Calculations on vanadium dioxide(M1) with DFT-PBE yield a calculated band gap of 0.0 eV. In the lab, it shows an optical gap of 0.6 eV (monoclinic M1, insulating phase). Calculations on LiGeP (P6_3mc, #186) with DFT-HSE06 yield a calculated band gap of 0.8 eV.